At the DFT (r2SCAN) level, an isolated sheet of ordered Hf0.4Zr0.6Se1.4Te0.6 (Cm, #8) (1 ML) shows a calculated bandgap energy of 0.19 eV.
At the DFT (PBEsol) level, the (001) face of Fe2NiSe4 (C2/m, #12) (film thickness 10.4 Å) shows a net magnetization of 0.48 Bohr magnetons per atom.
At the DFT (r2SCAN) level, the (101) face of Al4FeGe2Sc2 (I4/mmm, #139) (film thickness 7.8 Å) shows a vacuum work function of 4.22 eV.
At the DFT (PBEsol) level, the (110) face of FeB-type GeZr (film thickness 3.4 Å) shows a vacuum work function of 3.77 eV.
According to hybrid DFT (HSE06), the Te_Pb defect in tetragonal O3PbTi (1 out of 8) has a calculated maximum bandgap in the neighbourhood of the Fermi energy of 2.432 eV, a calculated energy of the lowest unoccupied state relative to the highest occupied state of 0.271 eV, a total spin moment ms of the cell of 2 μ_B and a maximum spin magnetic moment on a single atom of 0.288 μ_B.
At the DFT (r2SCAN) level, the neutral V_Ca defect in CaCsN3O6 (R3, #146) (44 atoms per supercell, pure elements as reference) shows a formation energy E_f of 9.03 eV.
At the DFT (r2SCAN) level, P substituting for Si (site 1 of 8) in SnSi8C (P1) (1 in 32) shows a unit-cell edge length a of 3.765 angstrom, a b lattice parameter of 5.311 angstrom, a unit-cell parameter c of 10.04 angstrom, a ⟨dNN⟩ (dopant site, 4-fold coordination) of 2.434 angstrom and a relative change in volume per atom of -0.306 %.
At the MS-PBEl level, the (001) face of C2NTi6 (P42/mnm, #136) (film thickness 9.2 Å) shows a vacuum work function of 3.03 eV.
At the TM level, the (010) surface of LaTaN2O (Pbcm) (8.4 Å film) (remark: doubtful: it includes the strain energy of another functional's geometry) shows a surface energy σ of 1.56 J m⁻².
At the EV93 level, an isolated sheet of MgMoO6Te (P21212, #18) (1 ML) shows an ionization potential of 7.42 eV.
According to PBEsol+DMFT, Ba2NiP8Pd3 (P-4m2, #115) has a largest local d moment surviving at long times in the paramagnet of 0.055 μ_B, a maximum equal-time d-shell moment of 0.979 μ_B and a quasi-particle mass in units of the bare band mass of 1.054.
According to DFT (r2SCAN), the (11-20) face of CSbTi2 (R-3m, #166) (film thickness 9.6 Å) has a surface energy σ of 1.68 J m⁻².